{"compound": "clean Re(0001)", "system": "ordered monolayer of the carboxylic acid C7H6O2 (R-COOH → RCOO* + ½ H2, R = phenyl), 4.36 molecules per nm², 2 per cell", "method": "rev-vdW-DF2", "remark": "a ring has leant over, and binds through its carbons", "mean number of bonds to the surface [per molecule]": 4.5, "mean bond length from the molecule's O to the surface's Re [Å]": 2.10, "mean bond length from the molecule's C to the surface's Re [Å]": 2.45}